Within r²SCAN+U, Mo2FeO7 (P21/c, no. 14) is found to have a theoretical smallest direct gap of 1.63 eV.